Q: What does r²SCAN give for the (0001) Tc3Fe2Si3 surface [P63/mcm]?
A: The vacuum work function is 4.30 eV.

Task: estimate the r²SCAN result for the (11-3) Re2Fe3Al4 surface [C2/m].
Answer: vacuum work function 4.71 eV

Task: estimate the GGA-PBEsol result for the (10-12) surface of Nb2CP [P63/mmc].
Answer: vacuum work function 3.60 eV

Q: What does r²SCAN give for the (100) surface of CaPdSb [Pnma]?
A: The vacuum work function is 2.40 eV.

Q: What does r²SCAN+rVV10 give for the (10-3) Pt5S4 surface [P21/c]?
A: The vacuum work function is 5.44 eV.

Q: What does r²SCAN give for the (131) Y5Ge6 surface [Cmmm]?
A: The vacuum work function is 3.80 eV.

Q: What does r²SCAN give for the (100) GeV4Te8 surface [F-43m]?
A: The vacuum work function is 5.01 eV.

Q: What does r²SCAN give for the (310) Ta3Nb2Ru surface [C2/m]?
A: The vacuum work function is 4.57 eV.

Q: What does r²SCAN give for the (321) surface of Zr6PtSn [Pm-3]?
A: The vacuum work function is 3.57 eV.

Task: estimate the r²SCAN result for the (110) facet of perovskite strontium ferrate(IV).
Answer: vacuum work function 5.77 eV

Task: estimate the r²SCAN result for the (21-30) SrPd5 surface [P6/mmm].
Answer: vacuum work function 3.83 eV

Q: What does r²SCAN give for the (111) surface of Nb5GaSn2 [I4/mcm]?
A: The vacuum work function is 4.11 eV.

Q: What does r²SCAN give for the (111) LaIr surface [Cmcm]?
A: The vacuum work function is 3.45 eV.

Q: What does r²SCAN give for the (310) Sr2PdAl2 surface [Immm]?
A: The vacuum work function is 2.90 eV.

Q: What does r²SCAN give for the (31-1) V8N surface [C2/m]?
A: The vacuum work function is 4.06 eV.

Task: estimate the GGA-PBEsol result for the (151) facet of ScGe2 (scandium digermanide) [Cmcm].
Answer: vacuum work function 3.66 eV

Q: What does r²SCAN give for the (10-14) MoCo surface [R-3m]?
A: The vacuum work function is 4.56 eV.

Q: What does r²SCAN give for the (001) TiPdAu2 surface [Pmmn]?
A: The vacuum work function is 4.73 eV.

Task: estimate the LDA result for the (11-20) MgTa2N3 surface [P63/mcm].
Answer: vacuum work function 3.73 eV

Q: What does r²SCAN give for the (131) Hf6C5O surface [C2/m]?
A: The vacuum work function is 3.09 eV.

Task: estimate the r²SCAN result for the (112) surface of ErB2C2 [P4/mbm].
Answer: vacuum work function 2.71 eV

Q: What does r²SCAN give for the (110) EuAuHg2 surface [Cmcm]?
A: The vacuum work function is 3.76 eV.

Task: estimate the r²SCAN+rVV10 result for the (010) Sb5Se surface [Imm2].
Answer: vacuum work function 4.40 eV

Q: What does r²SCAN give for the (010) surface of WIr2 [Cmcm]?
A: The vacuum work function is 5.01 eV.

Q: What does GGA-PBEsol give for the (031) V6Si5 surface [Ibam]?
A: The vacuum work function is 4.28 eV.

Q: What does r²SCAN give for the (001) Ba2Pd surface [Pnma]?
A: The vacuum work function is 2.20 eV.

Q: What does RPBE give for the (0001) HoMn6Sn4Ge2 surface [P6/mmm]?
A: The vacuum work function is 4.45 eV.

Task: estimate the r²SCAN result for the (11-20) surface of 4H-BaRhO3 [P63/mmc].
Answer: vacuum work function 4.73 eV

Q: What does r²SCAN give for the (20-1) Sr3AgSn3 surface [C2/m]?
A: The vacuum work function is 2.65 eV.

Q: What does r²SCAN+rVV10 give for the (130) TlPb3Se4 surface [Cmmm]?
A: The vacuum work function is 4.62 eV.

Task: estimate the r²SCAN result for the (131) surface of Ta2Be3 [Cmcm].
Answer: vacuum work function 4.70 eV

Task: estimate the r²SCAN result for the (30-2) Y2Mo3Si4 surface [P21/c].
Answer: vacuum work function 3.71 eV